Crystal  Symmetry  System  Method  Remark  Result
hafnium tritelluride  P2₁/m, monoclinic  Na dopant on a Hf site, substituted fraction x = 1/8  DFT-r2SCAN  doubtful: it includes the strain energy of another functional's geometry  ΔE_sub 2.49 eV
Rb₂CaZn₂S₄  C2/m, monoclinic  -  r2SCAN+rVV10  -  theoretical max. energy gap near E_F 2.840 eV; theoretical HOMO-LUMO energy gap ΔE_HL 2.840 eV
D019 Ni₃In  -  As dopant on a Ni site, substituted fraction x = 1/18  DFT-PBEsol  -  electronic DOS in a window of about ±0.4 eV centered on the Fermi energy 0.946 states/eV per atom; highest spin moment of any atom 0.000 μB
6H-SiC  P63mc  Mo substituting for Si (site 1 of 3), 4.17% Mo  optB86b-vdW  doubtful: the moment doesn't fit the electron count, so bands are partly filled on this k-mesh  net spin magnetisation per cell 0.986 μB; highest spin moment of any atom 0.725 μB